Simulation summary

the reaction N2H4* → 2 NH2* on Ru(10-15) precovered with 2.2 tmm per nm² (1.35 nm² cell, tmm: trimethylenemethane) was studied in rev-vdW-DF2 (remark: the layer has a lower arrangement that the search missed; counts from the reactant's rearranged layer; the search may have missed a lower arrangement of the layer), where its d_TS(N–N) of the breaking bond equals 1.82 angstrom, its ν‡ (magnitude of the imaginary frequency, fixed slab) equals 509 cm-1, its transition-state net Bader charge of the adsorbate equals -0.08 e and its ZPE difference between transition state and initial state equals -0.10 eV.